{"formula": "GaInAsSb", "sg": "R3m, rhombohedral", "case": "Be_{Ga}, 1 out of 7", "xc": "PET-MAD-S 1.6 (machine-learned potential)", "energy of substitution [eV]": 0.58}